Calculations on an O atom (bonded to 1 Ga and 3 Zn; 3.88 Å from the defect) at an O vacancy holding one H (charge +1; as H on metal; the missing O was bonded to 1 In, 1 Ga and 2 Zn; nearest metals Ga at 1.8 Å, Zn at 2.0 Å, In at 2.1 Å, Zn at 2.7 Å and Zn at 3.0 Å) in amorphous In-Ga-Zn-O (In:Ga:Zn = 5:1:6) with r²SCAN (remark: such values missed their lab check; a learned potential made the glass) yield a ¹⁷O C_Q of 4.09 MHz and an EFG asymmetry parameter η of 0.51. With HSE06 on r2SCAN geometries, we obtain for an O atom (bonded to 3 Ga; 3.76 Å from the defect) at interstitial H (charge -1; as a hydroxyl; nearest metals Ga at 2.5 Å, Ga at 2.5 Å, Ga at 2.8 Å, Ga at 3.0 Å and Ga at 3.0 Å) in amorphous Ga2O3 (remark: such values missed their lab check; a learned potential made the glass; metals trap two of the electrons, and in HSE06 such forms are almost never as stable as charge +1; includes a lasting rearrangement of the glass) a ¹⁷O C_Q of 3.14 MHz. With LAK on r2SCAN geometries, we obtain for an O atom (bonded to 2 In, 1 Ga and 1 Zn; 3.77 Å from the defect) at an O vacancy (charge +2; the missing O was bonded to 3 In; nearest metals In at 2.2 Å, In at 2.3 Å, In at 2.4 Å, Zn at 2.8 Å and Ga at 3.4 Å) in amorphous InGaZnO4 (cooled at 3 K/ps) (remark: such values missed their lab check; a learned potential made the glass; includes a lasting rearrangement of the glass) a ¹⁷O C_Q of -2.62 MHz. With HSE06 on r2SCAN geometries, we obtain for an O atom (bonded to 1 In and 2 Ga; to 2 In and 1 Ga without the defect; 2.06 Å from the defect) at an O vacancy (charge 0; the missing O was bonded to 2 In and 2 Ga; nearest metals Ga at 1.8 Å, In at 1.8 Å, Ga at 2.2 Å, In at 2.8 Å and Ga at 3.5 Å) in a-In-Ga-O (cation ratio In:Ga = 1:2) (remark: such values missed their lab check; a learned potential made the glass; includes a lasting rearrangement of the glass) a ¹⁷O C_Q of 4.62 MHz. Calculations on an O atom (bonded to 3 In; 3.31 Å from the defect) at interstitial H (charge -1; as H on metal; nearest metals Zn at 1.7 Å, Zn at 1.8 Å, In at 2.4 Å, In at 3.2 Å and Ga at 3.2 Å) in amorphous In-Ga-Zn-O (In:Ga:Zn = 4:2:3) with HSE06 on r2SCAN geometries (remark: such values missed their lab check; a learned potential made the glass; usually not the lowest form at this charge; includes a lasting rearrangement of the glass) yield a ¹⁷O C_Q of 5.90 MHz. Calculations on an O atom (bonded to 1 Ga and 3 Zn at 1.84 to 2.21 Å) in amorphous Ga-Zn oxide (Ga:Zn = 1:1) (defect-free, quenched sample 1) with HSE06 on r2SCAN geometries (remark: such values missed their lab check; a learned potential made the glass) yield a ¹⁷O C_Q of -2.26 MHz. Calculations on an O atom (bonded to 2 In, 1 Ga and 1 Zn; 3.86 Å from the defect) at an O vacancy holding two H (charge 0; as two H on metals; the missing O was bonded to 1 In, 1 Ga and 2 Zn; nearest metals In at 1.9 Å, Ga at 2.0 Å, Zn at 2.1 Å, Zn at 2.2 Å and Zn at 3.6 Å) in amorphous In-Ga-Zn-O (In:Ga:Zn = 2:1:1) with LAK on r2SCAN geometries (remark: such values missed their lab check; a learned potential made the glass; the sign means little, as η is near 1) yield a ¹⁷O C_Q of 3.95 MHz. With LAK on r2SCAN geometries, we obtain for an O atom (bonded to 2 In, 1 Ga and 1 Zn at 1.86 to 2.32 Å) in amorphous In-Ga-Zn-O (In:Ga:Zn = 2:2:1) (defect-free, quenched sample 3) (remark: such values missed their lab check; a learned potential made the glass) a ¹⁷O C_Q of -1.50 MHz. With HSE06 on r2SCAN geometries, we obtain for an O atom (bonded to 3 In and 1 Zn; 2.84 Å from the defect) at an O vacancy (charge +2; the missing O was bonded to 4 In; nearest metals In at 2.3 Å, In at 2.3 Å, In at 2.5 Å, In at 2.6 Å and Ga at 3.7 Å) in amorphous In-Ga-Zn-O (In:Ga:Zn = 4:1:1) (remark: such values missed their lab check; a learned potential made the glass) a ¹⁷O C_Q of 2.12 MHz. With HSE06 on r2SCAN geometries, we obtain for an O atom (bonded to 2 In and 1 Ga; 3.89 Å from the defect) at an O vacancy holding one H (charge -1; as H on metal; the missing O was bonded to 3 In and 1 Ga; nearest metals Ga at 2.0 Å, In at 2.3 Å, In at 2.3 Å, In at 2.8 Å and Zn at 3.5 Å) in amorphous In-Ga-Zn-O (In:Ga:Zn = 3:2:1) (remark: such values missed their lab check; a learned potential made the glass; it may ionize in a larger cell; metals trap two of the electrons, and in HSE06 such forms are almost never as stable as charge +1; includes a lasting rearrangement of the glass) a ¹⁷O C_Q of 4.95 MHz. With LAK on r2SCAN geometries, we obtain for an O atom (bonded to 3 In and 1 Ga; 3.24 Å from the defect) at interstitial H (charge -1; as a hydroxyl; nearest metals In at 2.7 Å, In at 2.7 Å, In at 2.7 Å, In at 2.8 Å and In at 2.9 Å) in amorphous In-Ga oxide (In:Ga = 3:1) (remark: such values missed their lab check; a learned potential made the glass; it may ionize in a larger cell; metals trap two of the electrons, and in HSE06 such forms are almost never as stable as charge +1) a ¹⁷O C_Q of 2.02 MHz. With LAK on r2SCAN geometries, we obtain for an O atom (bonded to 1 In and 2 Ga; 2.69 Å from the defect) at interstitial H (charge +1; as a hydroxyl; nearest metals Ga at 2.4 Å, Ga at 2.5 Å, In at 2.5 Å, Ga at 2.8 Å and Ga at 2.9 Å) in a-In-Ga-O (cation ratio In:Ga = 1:5) (remark: such values missed their lab check; a learned potential made the glass) a ¹⁷O C_Q of 4.54 MHz. With HSE06 on r2SCAN geometries, we obtain for an O atom (bonded to 3 In; 2.93 Å from the defect) at an O vacancy holding one H (charge +1; as H on metal; the missing O was bonded to 3 In and 1 Zn; nearest metals In at 2.1 Å, In at 2.2 Å, Zn at 2.4 Å, In at 2.8 Å and In at 3.4 Å) in amorphous In-Ga-Zn oxide (In:Ga:Zn = 10:1:1) (remark: such values missed their lab check; a learned potential made the glass) a ¹⁷O C_Q of 5.81 MHz. With HSE06 on r2SCAN geometries, we obtain for an O atom (bonded to 1 Ga and 3 Zn; 3.92 Å from the defect) at interstitial H (charge -1; as H on metal; nearest metals Zn at 1.7 Å, Zn at 1.7 Å, Zn at 2.9 Å, Ga at 3.0 Å and Zn at 3.3 Å) in amorphous In-Ga-Zn-O (In:Ga:Zn = 1:3:6) (remark: such values missed their lab check; a learned potential made the glass; usually not the lowest form at this charge; includes a lasting rearrangement of the glass) a ¹⁷O C_Q of 3.27 MHz. Calculations on an O atom (bonded to 3 In at 2.04 to 2.08 Å) in In2O3 (amorphous) (defect-free, quenched sample 3) with r2SCAN with semicore states (remark: such values missed their lab check; a learned potential made the glass) yield a ¹⁷O C_Q of 5.64 MHz. With LAK on r2SCAN geometries, we obtain for an O atom (bonded to 2 In and 1 Ga; 3.72 Å from the defect) at an O vacancy (charge 0; the missing O was bonded to 1 In, 1 Ga and 1 Zn; nearest metals Ga at 1.4 Å, Zn at 2.0 Å, In at 2.0 Å, In at 3.3 Å and Zn at 3.4 Å) in amorphous In-Ga-Zn-O (In:Ga:Zn = 2:3:1) (remark: such values missed their lab check; a learned potential made the glass) a ¹⁷O C_Q of 4.21 MHz.